DFT results

1. monoclinic HfO2, hafnium-site magnesium next to an interstitial copper atom, charge -3, atom: Cu with 4 O at 1.94 to 2.49 Å, 1 Mg at 2.53 Å and 3 Hf at 2.56 to 2.75 Å, part of the defect: PBEsol ΔSCF on r2SCAN geometries (remark: such values missed their lab check, which had only other elements) core-level Cu 2p binding-energy shift (relative to Cu on Hf's site at charge -3) 1.60 eV